Computed values

formula & case & theory & remark & result \\
\hline
F-covered Al(111) at a coverage of 14.5 F atoms/nm², starting from the clean surface & 0.83 nm² cell & r2SCAN+rVV10 & a rebuilt layer, which a real surface needn't reach & initial mean Bader charge on lifted surface Al with 5 bonds to added F 0.01 e; mean net Bader charge after modification, lifted surface Al atoms bonded to 5 added F atoms 2.63 e; avg. d(Al–Al) of intact backbonds before modification (lifted surface Al bound to 5 added F) 2.820 angstrom; average length of the intact Al–Al back bonds after surface modification, for a lifted surface Al bonded to 5 added F 2.805 angstrom \\
5-layer stack of BN in Ab Ca Ac Ca Ab stacking & sites lettered from the bottom, anions in capitals & optB86b-vdW & not checked against measurements & unit-cell parameter frozen at the single-layer value 2.510 angstrom; interlayer E_bind (per interface) 25.47 meV/Å²; potential step ΔV (upper minus lower vacuum) 0.0 mV; 2D polarization P_z (+z upward, normal to the layers) 0.000 pC/m \\
bare Ge(100) slab with buckled Ge–Ge dimers in p(2×2) periodicity & PCl3 adsorbed, 1.28 nm² cell, gas at 10 Pa & transition-state theory on r2SCAN+rVV10 & - & log10 of the equilibrium fractional coverage of the molecular (non-dissociated) precursor state at 250 °C, ignoring its reactions -4.3 \\
BH3* + F* → BH2* + HF* on Mo(110) predosed to 10.7 F per nm² & 1.12 nm² cell & optB88-vdW//rev-vdW-DF2 & the same calculation in rev-vdW-DF2 missed its lab check on clean surfaces' barriers; the layer has a lower arrangement that the search missed; the layer rearranges into a higher form than its reference, and a lower one may exist & change in apparent activation energy relative to the clean surface, both measured from the gas phase 0.64 eV \\